Computed values

Formula; System; Functional; Minimum intermolecular Fe–O distance [Å]
Fe2(CO)6(S2)(s); molecular crystal, SG P-1, 2 f.u./primitive cell; rev-vdW-DF2; 3.88